Computed values

Within DFT (LDA), LaSc3 in Pm-3m, no. 221 is found to have an energy of formation of 0.1 eV per atom. AlSb in I-4m2 was studied in SevenNet-l3i5 (machine-learned potential), where its energy of formation equals 0.1 eV per atom. As measured, AlSb (F-43m) has a formation enthalpy of -50.2 kJ/mol, or -0.26 eV/atom. Within DFT-PBE, Y3Sc4N7 in R3m, no. 160 (remark: doubtful: it includes the strain energy of another functional's geometry) is found to have an energy of formation of -1.8 eV per atom. Within DFT (LDA), CuAsN2 in I-42d, no. 122 (remark: doubtful) is found to have an energy of formation of 0.2 eV per atom. C49-TiSi2 was studied in DFT (LDA), where its energy of formation equals -0.6 eV per atom. When TiSi2 (Fddd) is measured, the formation enthalpy is -42.9 kcal/mol, or -0.62 eV/atom (298 K). CoNi2Si6 in Immm was studied in rSCAN (remark: doubtful: it includes the strain energy of another functional's geometry), where its energy of formation equals -0.4 eV per atom. Within r2SCAN+D3(BJ), ordered Sc0.5Al0.25In0.25N in Cm, no. 8 is found to have an energy of formation of -1.4 eV per atom. Within DFT (LDA), TiTaNbC3 in P3m1 is found to have an energy of formation of -0.8 eV per atom. Within DFT-PBEsol, HfZrCN in Pmn21, no. 31 (remark: doubtful: it includes the strain energy of another functional's geometry) is found to have an energy of formation of -1.3 eV per atom. Within DFT-PBEsol, ScGaO3 in C2/m, no. 12 (remark: doubtful: it includes the strain energy of another functional's geometry) is found to have an energy of formation of -2.7 eV per atom. Within DFT-PBEsol, ordered Ba0.75Sr0.25F2 in Pm-3m, no. 221 is found to have an energy of formation of -3.9 eV per atom. Within DFT (LDA), ScGaAlInO6 in R3, no. 146 is found to have an energy of formation of -2.8 eV per atom.